First-principles data

Within DFT-PBEsol, K2B4BiPO12 in P-1, no. 2 is found to have a volume of 11.9 A^3/atom.

Within DFT-PBEsol, InGa3PSb3 in R3m is found to have a near-Fermi-level density of states (DOS, window half-width ≈ 0.4 eV) of 0.056 states/eV per atom.

Within hybrid DFT (HSE06), V5CoPt4 (110) in P4/mmm, no. 123 (film thickness 7.5 Å) is found to have a near-Fermi-level density of states (DOS, window half-width ≈ 0.2 eV) of 0.742 states/eV per atom.

Mg2AuSn (110) in P4/mmm, no. 123 (film thickness 13.8 Å) was studied in HSE03+SOC, where its theoretical bandgap equals 0.00 eV.